Calculated properties

Formula  System  Theory  Remark  TS4 Gibbs energy ΔG referenced to the separate reactants at 25 °C (Si–N bond rupture) [kJ/mol]  ΔG of the product complex vs. separated reactants (25 °C) [kJ/mol]
the aqueous cleavage of the Si-N bond of Si(OH)2F-NHSiH3 (a cluster model of silicon nitride) by OH⁻ with N(CH3)4⁺  3 further explicit waters, etchant at 1 mol/L, its parts already together, associative path  ωB97M-V/SMD//B3LYP-D4  this method missed its lab check  -7.1  -52.9